DFT results

formula & symmetry & case & method & conduction band minimum below the vacuum level [eV] \\
\hline
ordered In$_{0.75}$Ga$_{0.25}$Se$_{0.75}$S$_{0.25}$ & Pmc2$_1$ & two-dimensional crystal, 2-layer & rVV10 & 4.99 \\
(010) MgAl$_2$GeO$_6$ surface & C2/c & 10.2 Å thick film & r2SCAN & 3.54 \\
(11-20) SrSbAsO$_6$ surface & P312 & 7.7 Å thick film & PBEsol+D3(BJ) & 4.69 \\
(010) dibarium silicide surface & Pnma & 7.9 Å thick film & r2SCAN & 2.02 \\